Simulation summary

When the dissociation AlCl3* → AlCl2* + Cl* on the mixed Al/Ni-terminated NiAl(110) surface precovered with 2.4 dmap per nm² (1.64 nm² cell, dmap: 1-dimethylamino-2-propoxide) is calculated with r2SCAN+rVV10//rev-vdW-DF2 (remark: the same calculation in rev-vdW-DF2 missed its lab check on clean surfaces' barriers; the layer has a lower arrangement that the search missed; the saddle has no imaginary mode on a rigid slab; the layer rearranges into a higher form than its reference, and a lower one may exist; any barrier to entering the layer is left out), the transition-state energy relative to the gas-phase reactant is -2.14 eV.